Computed values

cubic MgAlTi$_6$N$_8$ (space group Fm-3m), wavelength: 633, thickness: 10 by PBEsol, from the optical spectrum -> ħω_p (Drude) 5.75 eV
orthorhombic ordered LiIn$_{0.5}$Al$_{0.5}$ (space group Pmma) by r2SCAN, from the optical spectrum -> ħω_p (Drude) 2.51 eV
Mg5Cd2Ga (space group I4/mcm) by r2SCAN, from the optical spectrum -> ħω_p (Drude) 5.84 eV
cubic ordered Rb$_{0.5}$Na$_{0.5}$Au$_2$ (space group F-43m) by r2SCAN, from the optical spectrum -> ħω_p (Drude) 4.99 eV
YGe4 (space group Cmmm) by r2SCAN, from the optical spectrum -> ħω_p (Drude) 5.86 eV
Rh3Te4 (space group P63/mmc) by r2SCAN, from the optical spectrum -> ħω_p (Drude) 3.32 eV
tetragonal Na$_3$CaSi$_8$ (space group P-4m2) by r2SCAN, from the optical spectrum -> ħω_p (Drude) 4.28 eV
rhombohedral Li$_{12}$Mg$_4$Pd$_5$Ge$_5$Te$_3$ (space group R3m) by r2SCAN+rVV10, from the optical spectrum -> ħω_p (Drude) 3.46 eV
Zr3Se4 (space group Cmmm) by r2SCAN+rVV10, from the optical spectrum -> ħω_p (Drude) 4.58 eV
Na2TlW2Mo2O12 (space group Pmma) by r2SCAN, from the optical spectrum -> ħω_p (Drude) 4.64 eV
tetragonal LiMg$_4$InSi (space group P4/mmm) by r2SCAN, from the optical spectrum -> ħω_p (Drude) 2.56 eV
Bi5Ga2O5F6 (space group P4/mmm), wavelength: 555, thickness: 200 by r2SCAN, from the optical spectrum -> ħω_p (Drude) 2.57 eV